Computed values

compound, symmetry, case, functional, calculated band gap of the free-standing monolayer [eV]
CsRbO, C2/m, orbitals: Cs O Rb, r2SCAN+rVV10, 0.64
MoTe2, P31m, -, r2SCAN+D4, 0.73
Li2Ba2LaN3, P3m1, -, DFT (r2SCAN), 0.00
LiPO3, Pbcm, orbitals: Li O P, r2SCAN+D4, 6.95
NbS2Br2, C2/m, -, r2SCAN+rVV10, 1.87
LaMgSnBr, P-3m1, -, r2SCAN+rVV10, 0.90
ZrH2Si2O5, C2, -, r2SCAN+D4, 6.17
NbO2Br, Ama2, -, r2SCAN+rVV10, 1.95
anorpiment (As2S3), P-1, -, r2SCAN+D4, 2.58
CuGeI3, P3m1, -, r2SCAN+D4, 0.50
TiNI, P3m1, -, r2SCAN+rVV10, 0.26
As2Te3, Cm, -, rev-vdW-DF2, 1.57